Calculated properties

formula  space group  case  functional  remark  result
tetragonal MgSc₂Ti  P4/mmm, No. 123  -  DFT-PBEsol  -  formation energy from the elements 0.01 eV per atom
monoclinic In₆Al₂Sb₅As₃  Cm, No. 8  -  DFT-r2SCAN  -  mean distance between the antimony site and the 4 closest atoms 2.781 Å
monoclinic Pb₄P₂IBr  P2/m, No. 10  -  LC-ωPBE  -  calculated band gap 3.35 eV
trigonal GaAlSeS  P3m1, No. 156  under biaxial strain of -2% in the (0001) plane  GW (G0W0 from r2SCAN)  -  calculated smallest direct gap 3.673 eV
rhombohedral CsCd₂BO₃BrCl  R3, No. 146  -  DFT-PBEsol  -  θ_D from the mean sound velocity 164.0 K
rhombohedral InGa₅BN₇  R3m, No. 160  -  DFT-PBEsol  -  CBM effective mass 0.16 m_e
monoclinic CdIn₂GeSbAs₃  Cm, No. 8  under uniaxial strain of +0.75% in the [010] direction  SevenNet-l3i5 (machine-learned potential)  -  average volume per atom 29.7 Å3/atom
In2PBi  R3m  -  DFT-r2SCAN  -  average volume per atom 31.7 Å3/atom
tetragonal PdAuMg  I4mm, No. 107  -  LAK  -  average volume per atom 17.4 Å3/atom
1T-PdTe₂  -  under uniaxial strain of -2.25% in the [0001] direction  DFT-HSE06  -  wavenumber of the lowest-lying optical phonon at the Brillouin zone centre (negative if imaginary) 54.93 cm⁻¹
Cs2LiIrBr6  P-3m1  -  DFT-HSE06  -  calculated band gap 3.10 eV
monoclinic Zn₆S₅Te  Cm, No. 8  -  DFT-r2SCAN  -  average volume per atom 21.0 Å3/atom
tetragonal Pd₈Te  I4/mmm, No. 139  -  GFN1-xTB (tight binding)  without LO-TO splitting  top zone-centre optical mode 182 cm⁻¹
Y2AlInO6  Cm  -  N12-SX  -  calculated smallest direct gap 4.643 eV
rhombohedral FrBe₂BO₃F₂  R32, No. 155  under biaxial strain of +2% in the (0001) plane  DFT-PBEsol  -  wavenumber of the lowest-lying optical phonon at the Brillouin zone centre (negative if imaginary) 63.43 cm⁻¹; ε_∞ (isotropic average) 2.426; orientationally averaged refractive index in the long-wavelength limit 1.558; linear birefringence (e-ray index minus o-ray index) -0.067
AlTe  Fm-3m  +1.5% uniaxial strain along [001], other dimensions held  DFT-r2SCAN  -  D(E) averaged from about 0.2 eV below to about 0.2 eV above E_F 0.436 states/eV per atom; average v_F 9.772 10⁵ m/s; strain energy E_s 1.694 meV per atom; uniaxial stress σ (positive in tension) 1.424 GPa